Crystal  Space group  Case  Functional  m_Pd, lowest-energy state [Bohr magnetons]  Relaxation volume in the lowest-energy state [Å³]  Nearest palladium-aluminum separation in the lowest-energy state [Å]  Nearest palladium-tantalum separation in the lowest-energy state [Å]
Ta<sub>2</sub>AlC  P6<sub>3</sub>/mmc, #194  Pd diffusing interstitially  r2SCAN  0  13.4  2.26  2.85